{"formula": "scandium aluminate (ScAlO₃)", "sg": "P2₁/m, #11", "xc": "r²SCAN", "directional harmonic mean hole mass ⟨1/mh*⟩⁻¹ [m0]": 2.218, "shear modulus (VRH average) [GPa]": 77.44, "E_Hill [GPa]": 200.2, "VRH Poisson's ratio": 0.293, "longitudinal acoustic velocity (polycrystalline average) [km s⁻¹]": 8.879, "experiment": "ScAlO3 (perovskite, Pnma): shear modulus = 140 GPa (isotropic aggregate), longitudinal speed of sound = 10.08 km/s (isotropic aggregate value)"}
{"formula": "InSiCN", "sg": "P3m1, #156", "xc": "DFT-LDA", "directional harmonic mean hole mass ⟨1/mh*⟩⁻¹ [m0]": 0.537}
{"formula": "B₄NP₃", "sg": "P3m1, #156", "xc": "r²SCAN", "directional harmonic mean hole mass ⟨1/mh*⟩⁻¹ [m0]": 0.341}
{"formula": "KBrF₂", "sg": "P6₃/mmc, #194", "xc": "r²SCAN", "directional harmonic mean hole mass ⟨1/mh*⟩⁻¹ [m0]": 2.269}
{"formula": "CuAlSnS₄", "sg": "I-4, #82", "xc": "r²SCAN", "directional harmonic mean hole mass ⟨1/mh*⟩⁻¹ [m0]": 0.665}
{"formula": "Li₂MgBr₂Cl₂", "sg": "Cmmm, #65", "xc": "BLYP", "remark": "doubtful", "directional harmonic mean hole mass ⟨1/mh*⟩⁻¹ [m0]": 1.137}
{"formula": "ordered K₂Se₀.₅S₂.₅", "sg": "Cm, #8", "xc": "GGA-PBEsol", "directional harmonic mean hole mass ⟨1/mh*⟩⁻¹ [m0]": 1.762, "shear modulus (VRH average) [GPa]": 11.73, "E_Hill [GPa]": 29.27, "VRH Poisson's ratio": 0.247, "longitudinal acoustic velocity (polycrystalline average) [km s⁻¹]": 3.745}
{"formula": "CaBi₂O₆", "sg": "P-31m, #162", "xc": "HLE17", "remark": "doubtful", "directional harmonic mean hole mass ⟨1/mh*⟩⁻¹ [m0]": 4.357}
{"formula": "CsK₂LaI₆", "sg": "R3, #146", "xc": "GGA-PBEsol", "remark": "doubtful", "directional harmonic mean hole mass ⟨1/mh*⟩⁻¹ [m0]": 4.700}
{"formula": "ordered Cd₀.₅Zn₀.₅Se₀.₇₅Te₀.₂₅", "sg": "Cm, #8", "xc": "optPBE-vdW", "directional harmonic mean hole mass ⟨1/mh*⟩⁻¹ [m0]": 0.170}
{"formula": "Ca₂LaNbO₆", "sg": "C2/m, #12", "xc": "GGA-PBEsol", "directional harmonic mean hole mass ⟨1/mh*⟩⁻¹ [m0]": 2.147, "shear modulus (VRH average) [GPa]": 50.62, "E_Hill [GPa]": 135.1, "maximum zone-centre phonon frequency ω_max of the modelled cell [cm^-1]": 743.1, "VRH Poisson's ratio": 0.335, "longitudinal acoustic velocity (polycrystalline average) [km s⁻¹]": 6.500}
{"formula": "Sn₄PbSeTe₄", "sg": "R3m, #160", "xc": "HSE", "remark": "doubtful", "directional harmonic mean hole mass ⟨1/mh*⟩⁻¹ [m0]": 0.088}